First-principles data

Compound; System; Theory; Remark; out-of-plane IR intensity per cell [km/mol]
α-cristobalite SiO2(101) surface with 4.9 single silanol groups per nm²; "band of the O-H stretch of weakly hydrogen-bonded OH bonded to Si (the higher in wavenumber of 2 such; 3 modes per cell) at the reacting site before the step O-H* + Hf(OiPr)4 → O-Hf(OiPr)3* + iPrOH, A_cell = 1.6 nm²"; PBEsol; not checked against measurements; 4.0
bare beta-Si3N4 (0001); "band of the torsion of CH3 bonded to N (mixed with the skeletal bend at Si bonded to three C and N; one mode per cell) at the reacting site after the step SiMe3(NMe2) → SiMe3* + NMe2*, A_cell = 1.5 nm²"; rev-vdW-DF2; "not checked against measurements; the product may have lower forms; less sure, as it couples to atoms that were held"; 1.8
bare Ru(0001) surface; band of the Si-H stretch of SiH bonded to three Ru (one mode per cell) at the reacting site before the step SiH3* → SiH2* + H* (earlier: SiH4 dissociates at its bond to H), A_cell = 1.0 nm²; rev-vdW-DF2; "not checked against measurements; other bonds also changed, which the equation doesn't show"; 29
bare Mo(110) surface; "band of the skeletal bend at N bonded to two C and two Mo (mixed with the rock of CH3 bonded to N; symmetric Mo-N stretch of N bonded to two C and two Mo; one mode per cell) at the reacting site before the step NMe2* → NMe* + CH3* (earlier: NMe2 is adsorbed alone), A_cell = 1.1 nm²"; PBEsol; not checked against measurements; 0.0